Calculated properties

We ran optB88-vdW on δ1-MoN (remark: doubtful: it includes the strain energy of another functional's geometry) and found that its relative total energy (P63mc phase taken as zero) is 97.58 meV/atom.
When hexagonal Pt₄InGa (P6̄m2) is calculated with DFT-LDA, the mass density is 17.39 g/cm³, the average nearest-neighbour interatomic distance is 2.595 angstrom, the cell parameter a is 4.383 angstrom, the lattice parameter c is 5.538 angstrom and the average distance from the Pt site to the atoms in its nearest-neighbour shell is 2.824 angstrom.
We ran optB86b-vdW on Ni2GeSi (Pmc21) and found that its total DOS at the Fermi energy is 0.282 states/eV per atom.
Experimentally, unstrained InTe (tetragonal, I4/mcm) has an electron mass of 0.09 m_e. When hexagonal InTe (P6̄m2) (under biaxial strain of +1.5% in the (0001) plane, other dimensions fixed) is calculated with r²SCAN, the CBM effective mass is 0.07 mₑ.